{"formula": "(CH₃NH₃)₂NaRuCl₆", "sg": "C2/m, #12", "xc": "r2SCAN+rVV10", "volume per atom [Å³/atom]": 12.5}
{"formula": "Mg₃HfAu₄", "sg": "P4/mmm, #123", "xc": "r2SCAN meta-GGA", "volume per atom [Å³/atom]": 18.0}